Calculated properties

orthorhombic GaAlNAs in #25 (+0.75% uniaxial strain along [100]) was studied in DFT-LDA (remark: doubtful), where its DOS within ~0.2 eV of E_F equals 0.156 states/eV per atom. tetragonal hafnium silicon telluride in #129 was studied in vdW-DF-cx, where its DOS within ~0.2 eV of E_F equals 0.201 states/eV per atom. tetragonal Nd₂HgSiO₆ in #123 was studied in DFT (PBEsol), where its DOS within ~0.2 eV of E_F equals 1.211 states/eV per atom, its spin polarization near the Fermi level equals 97.39 % and its largest local magnetic moment (spin contribution) equals 3.153 μ_B. Ge3C in P3m1 (+1.5% shear strain between [1-100] and [0001]) was studied in DFT (PBEsol), where its DOS within ~0.2 eV of E_F equals 0.195 states/eV per atom, its strain energy E_s equals 0.614 meV/atom and its τ equals 0.771 GPa. Within LAK, hexagonal AuAg in #194 (on the lattice of AuSn) is found to have a DOS within ~0.2 eV of E_F of 0.274 states/eV per atom and a mean magnitude of the group velocity on the Fermi surface of 9.501 10⁵ m/s. Ag2NiSn in Fm-3m was studied in DFT (PBE), where its DOS within ~0.2 eV of E_F equals 0.492 states/eV per atom and its mean magnitude of the group velocity on the Fermi surface equals 6.626 10⁵ m/s. Within DFT-LDA, tetragonal HfNbN₂ in #123 (on the lattice of HfVN2) is found to have a DOS within ~0.2 eV of E_F of 0.412 states/eV per atom and a mean magnitude of the group velocity on the Fermi surface of 8.653 10⁵ m/s. Within DFT (PBE), monoclinic OsIrS₄ in #10 is found to have a DOS within ~0.2 eV of E_F of 0.888 states/eV per atom. hexagonal AgCuN in #194 (started as P63/mmc) was studied in rSCAN, where its DOS within ~0.2 eV of E_F equals 0.600 states/eV per atom. Within rSCAN, monoclinic PtNi₃Ti₂Si₂ in #6 (+2.4% uniaxial strain along [001]) is found to have a DOS within ~0.2 eV of E_F of 0.433 states/eV per atom. monoclinic ZrPd₃Si₃Ge in #6 was studied in DFT (PBE), where its DOS within ~0.2 eV of E_F equals 0.397 states/eV per atom. tetragonal BiCoO₂S in #99 was studied in r2SCAN+rVV10 (remark: doubtful), where its DOS within ~0.2 eV of E_F equals 0.356 states/eV per atom.